Q: What does r²SCAN give for Sc3Al5O12 (Ia-3d)?
A: The electronic part of the relative permittivity at the r²SCAN level is 3.70.

Task: estimate the r²SCAN result for Y8Sc23TcO48 (P2).
Answer: V/N 12.6 Å³/atom

Task: estimate the PBEsol result for HfTa2C3 (P-3m1).
Answer: E_form -0.81 eV per atom

Task: estimate the HSE06+D3 result for chalcopyrite CdGeAs2.
Answer: V/N 24.2 Å³/atom

Q: What does r²SCAN give for β-Zr2O(PO4)2?
A: The electronic part of the relative permittivity at the r²SCAN level is 3.30.

Task: estimate the the study of doping limits (r2SCAN, against HSE06's band edges) result for MgHgZn2Se4 (I-42m).
Answer: EF − EV at the p-type doping limit 0.00 eV and n-type doping limit (E_CBM − EF) 0.04 eV

Task: estimate the r²SCAN result for the ScRh4Si2(010) surface (Pnma).
Answer: E_surf 2.03 J/m²

Task: estimate the r2SCAN+rVV10 result for the (100) surface of Ca4As2S (Fd-3m).
Answer: E_surf 0.69 J/m²

Task: estimate the r²SCAN result for the La6Sn3O2(110) surface (Cmmm).
Answer: E_surf 0.69 J/m²

Task: estimate the r²SCAN result for the Ni5Ir4(301) surface (I4/mmm) (remark: on (301), O next to Ir, H to Ir and Ni).
Answer: r2SCAN final-state (FS) energy of H2O split into neighbouring adsorbates -0.50 eV

Q: What does r²SCAN give for Y6Bi17RhO36 (P1) (ISPIN = 1)?
A: The theoretical band gap is 1.78 eV.

Q: What does HSE06 give for Ti3O(PO4)3 (P21/m)?
A: The theoretical min. direct gap is 1.80 eV.

Task: estimate the r²SCAN result for BeCdSn2P4 (I-4).
Answer: net spin moment 0.00 Bohr magnetons per atom

Q: What does r²SCAN give for Y5Ga2Sb2 (Cmce)?
A: The largest site-resolved magnetic moment is 0.13 Bohr magnetons, the volume magnetization μ0M is 0.05 T, the magnitude of the spin polarization at the Fermi level is 77 % and the ferromagnetic stabilization energy relative to the lowest competing magnetic order is 9 meV per magnetic atom.

Task: estimate the r²SCAN result for the Ti3Cu4Al2(10-11) surface (P63/mcm).
Answer: E_surf 1.93 J/m²

Q: What does r²SCAN give for ullmannite-type BiIrSe?
A: The V/N is 21.3 Å³/atom.